DFT results

At the PET-OMat-S (machine-learned potential) level, Li2Ni3Si (space group R-3m, No. 166) (remark: without LO-TO splitting) shows a maximum zone-center phonon frequency (no LO-TO splitting) of 464 cm⁻¹. According to PBEsol, ordered LaSn0.25Ge0.75 (space group Cm, No. 8) (biaxial ε_∥ = -3%, (010) plane) (remark: without LO-TO splitting) has a maximum zone-center phonon frequency (no LO-TO splitting) of 179 cm⁻¹. According to PBEsol, TaNi5 (space group P-62m) (on the lattice of VNi5) (remark: without LO-TO splitting) has a maximum zone-center phonon frequency (no LO-TO splitting) of 338 cm⁻¹. According to r2SCAN, Ba3Sc4O9 (space group R-3, No. 148) (remark: without LO-TO splitting) has a maximum zone-center phonon frequency (no LO-TO splitting) of 725 cm⁻¹. At the r2SCAN level, CdSiAs2 (cadmium silicon arsenide) (space group P-4m2, No. 115) (remark: without LO-TO splitting) shows a maximum zone-center phonon frequency (no LO-TO splitting) of 422 cm⁻¹. According to MACE-MPA-0 (machine-learned potential), PdNiSb (space group F-43m) (remark: without LO-TO splitting) has a maximum zone-center phonon frequency (no LO-TO splitting) of 197 cm⁻¹. According to PET-OMat-S (machine-learned potential), NbAu4 (space group I4/m) (-2.4% uniaxial strain along [001]) (remark: without LO-TO splitting) has a maximum zone-center phonon frequency (no LO-TO splitting) of 154 cm⁻¹. At the r2SCAN level, Y2Ru3Pt (space group R-3m, No. 166) (remark: without LO-TO splitting) shows a maximum zone-center phonon frequency (no LO-TO splitting) of 248 cm⁻¹. According to r2SCAN, Sc4Te3SeS3 (space group C2, No. 5) (remark: without LO-TO splitting) has a maximum zone-center phonon frequency (no LO-TO splitting) of 326 cm⁻¹. At the HSE06 level, ZrPtAl (space group P6_3/mmc, No. 194) (remark: without LO-TO splitting) shows a maximum zone-center phonon frequency (no LO-TO splitting) of 326 cm⁻¹. According to optPBE-vdW, ScRuNiIn (space group F-43m) (remark: without LO-TO splitting) has a maximum zone-center phonon frequency (no LO-TO splitting) of 225 cm⁻¹. At the MACE-MPA-0 (machine-learned potential) level, AuPdCuSn (space group I-4m2) (remark: without LO-TO splitting) shows a maximum zone-center phonon frequency (no LO-TO splitting) of 154 cm⁻¹.